First-principles data

## amorphous SiO2 film surface with an areal OH density of 4.1/nm², reaction O-[C4H12NSi]* + Hf(NMe2)4 → O-Hf(NMe2)3* + [C4H12NSi]NMe2 (Hf(NMe2)4 = tetrakis(dimethylamido)hafnium) at a full inhibitor layer of bis(dimethylamino)dimethylsilane (bound by SiMe2(NMe2)2 + H* → SiC4H12N* + C2H7N; 2.1 per nm²), 1.45 nm² cell, gas at 10 Pa
transition-state theory on rev-vdW-DF2//r2SCAN+rVV10 results
remark: not checked against measurements; one patch of a glass that a learned potential made; the slab has a lower form; with estimated vibrations
log10 of the first-order rate constant for reaction of the adsorbed species, in s⁻¹, at 250 °C: -9.8

## amorphous Si3N4 surface with 4.3 NH2 nm⁻² and 4.3 NH nm⁻², reaction [C2H3O2]* + MoO2Cl2 → Cl* + [C2H3O2]MoO2Cl at a full inhibitor layer of acetic acid (bound by AcOH + NH2* → C2H3O2* + NH3; 4.3 per nm²), less one molecule per cell,, 1.16 nm² cell, gas at 10 Pa
transition-state theory on rev-vdW-DF2//r2SCAN+rVV10 results
remark: not checked against measurements; from a constrained structure, not a true saddle; its edge-sharing tetrahedra may be unusually reactive; one patch of a glass that a learned potential made; the slab has a lower form; with estimated vibrations
log10 of the first-order rate constant for reaction of the adsorbed species, in s⁻¹, at 400 °C: -0.5